DFT results

tetragonal ZnCu2Ti3 (P4/mmm), in the Sc3Cu2Zn lattice; PBEsol; density of states N(E) averaged over approximately EF ± 0.2 eV: 1.005 states/eV per atom; spin polarisation in the vicinity of the Fermi level: -20.13 %; maximum local spin moment: 0.822 Bohr magnetons
tetragonal SnAg2MgSe4 (P-42m), uniaxially strained by +3% along [001]; WC; density of states N(E) averaged over approximately EF ± 0.2 eV: 0.106 states/eV per atom
tetragonal MnNb4 (I4/m), +3% biaxial (001) strain at constant perpendicular cell length; r2SCAN; density of states N(E) averaged over approximately EF ± 0.2 eV: 0.921 states/eV per atom; E_strained − E_unstrained: 36.27 meV/atom; mean in-plane stress σ∥ (positive = tensile): 10.90 GPa
MgLaY (I4mm); PBEsol (remark: doubtful: the average over energy may be far from the value at the Fermi level itself, and can even change the other way); density of states N(E) averaged over approximately EF ± 0.2 eV: 1.287 states/eV per atom
cubic AgCuZrMg (F-43m), in the MgZrAuAg lattice; r2SCAN; density of states N(E) averaged over approximately EF ± 0.2 eV: 0.495 states/eV per atom; average vF: 4.828 10⁵ m/s; polarization-averaged intraband plasma energy: 4.127 eV; product of resistivity and electron mean free path, averaged over directions: 15.83 10⁻¹⁶ Ω m²
orthorhombic Pt2WNb (Pmmm); r2SCAN; density of states N(E) averaged over approximately EF ± 0.2 eV: 0.703 states/eV per atom; average vF: 4.103 10⁵ m/s; polarization-averaged intraband plasma energy: 5.859 eV; product of resistivity and electron mean free path, averaged over directions: 8.483 10⁻¹⁶ Ω m²
monoclinic Nb4Zr (C2/m); PBEsol; density of states N(E) averaged over approximately EF ± 0.2 eV: 1.591 states/eV per atom
cubic BiAgBaSr (F-43m), in the SrCaAgBi lattice; SCAN (remark: doubtful); density of states N(E) averaged over approximately EF ± 0.2 eV: 0.046 states/eV per atom